Simulation summary

formula & symmetry & theory & result & experiment \\
\hline
rhombohedral LaSmB2O6 & R-3 & HSE06 hybrid DFT & density 5.06 g/cm³; decomposition energy (negative if stable) 49 meV per atom & - \\
cubic YDy3O6 & Ia-3 & HSE06 hybrid DFT & density 7.52 g/cm³; decomposition energy (negative if stable) 0 meV per atom & - \\
TlAsO3 & P21/c & r2SCAN meta-GGA & density 6.12 g/cm³; decomposition energy (negative if stable) 41 meV per atom; cohesion energy 3.91 eV/atom & - \\
rhombohedral TaNaO3 & R3c & r2SCAN meta-GGA & density 7.07 g/cm³; decomposition energy (negative if stable) -53 meV per atom; cohesion energy 6.41 eV/atom & TaNaO3 (perovskite type, Pnma): density 7.119 g/cm³ (X-ray cell volume) \\
La3Rh6Ir3SiB5 & P-62m & r2SCAN meta-GGA & density 10.91 g/cm³; decomposition energy (negative if stable) 99 meV per atom; cohesion energy 6.36 eV/atom; total DOS at the Fermi energy 0.36 per eV per atom & - \\
orthorhombic Sn3Os4Ru4W12Ta4Ti3 & Amm2 & r2SCAN meta-GGA & density 16.03 g/cm³; decomposition energy (negative if stable) 48 meV per atom; cohesion energy 7.24 eV/atom; total DOS at the Fermi energy 0.26 per eV per atom & - \\
hexagonal Ge2MoN4 & P63/mmc & r2SCAN meta-GGA & density 6.15 g/cm³; decomposition energy (negative if stable) -51 meV per atom; cohesion energy 5.00 eV/atom & - \\
hexagonal SnCdCu4 & P63mc & r2SCAN meta-GGA & density 9.18 g/cm³; decomposition energy (negative if stable) 43 meV per atom; cohesion energy 3.28 eV/atom; total DOS at the Fermi energy 0.23 per eV per atom & - \\